Q: What does r2SCAN+rVV10 give for Ta(NMe2)5 adsorbed on bare InP(110) (coverage 0.68 per nm², intact)?
A: The minimum Ta-P distance between adsorbate Ta and surface P is 2.87 angstrom, the minimum N-In distance between adsorbate N and surface In is 2.25 angstrom, the largest Ta-N bond length change upon adsorption is 0.336 angstrom, the largest C-N bond length change upon adsorption is 0.030 angstrom and the largest C-H bond length change upon adsorption is 0.018 angstrom.